First-principles data

compound & symmetry & system & measured & method & result \\
\hline
rhombohedral LaMn$_6$VO$_{12}$ & R-3, rhombohedral & - & - & r2SCAN & largest atomic moment 3.43 μB; magnetisation 1.45 T; size of the spin polarisation at Fermi level 100 %; lead of parallel spins over the best other order 15 meV per magnetic atom \\
tetragonal TiNb$_2$Ge$_2$ & P4/mbm, tetragonal & spin polarization neglected & - & r2SCAN & density 7.67 g/cm³; cohesive energy 5.67 eV/atom; states at Fermi level 0.273 per eV per atom \\
tetragonal Cu$_6$TaNbS$_8$ & P-4m2, tetragonal & - & - & HSE06 & magnetic moment 0.00 μB/atom \\
AlThF7 & P21 & - & - & HSE06 & computed band gap 9.38 eV \\
BiFeO3 & Pcca & - & BiFeO3 (perovskite): saturation moment per atom 0.01 μB (in a saturating field, 5 K, weak ferromagnetism of canted antiferromagnet, epitaxial film, SQUID magnetometry) & r2SCAN & magnetic moment 0.00 μB/atom \\
trigonal Nb$_2$C & P-3m1, trigonal & - & - & PBE & volume 14.2 Å³/atom \\
monoclinic AgVF$_7$ & C2/m, monoclinic & - & - & r2SCAN+U & volume 12.8 Å³/atom \\
tetragonal In$_2$IrO$_6$ & P4$_2$/mnm, tetragonal & - & - & r2SCAN & volume 12.3 Å³/atom \\
rhombohedral Gd$_4$N$_3$H$_2$F & R3m, rhombohedral & - & - & r2SCAN & density 8.50 g/cm³; energy above competing phases 61 meV/atom; cohesive energy 5.38 eV/atom \\
rhombohedral Li$_3$ZnInGe$_2$ & R3m, rhombohedral & - & - & HSE06 & computed band gap 0.22 eV \\
orthorhombic LiRuF$_4$ & Cmmm, orthorhombic & - & - & r2SCAN+rVV10 & formation energy -2.31 eV/atom \\
K2NaAs & P63/mmc & - & - & the RPA on formation and cohesion (on PBEsol's orbitals) & cohesive energy by the RPA 1.85 eV per atom; formation energy by the RPA -0.48 eV per atom \\